Simulation summary

At the PBEsol level, the band of the torsion of OH bonded to Si (one mode per cell) at the reacting site after the step O-MoCl4* + SiH4 → O-MoHCl3* + SiH3Cl (earlier: MoCl5 binds at O-H and loses Cl as HCl) on α-cristobalite SiO2(101) surface with 4.9 single silanol groups per nm² (1.6 nm² per periodic cell) (remark: not checked against measurements; the product may have lower forms) shows an IR intensity per cell from the dynamic dipole normal to the surface of 2.7 km/mol.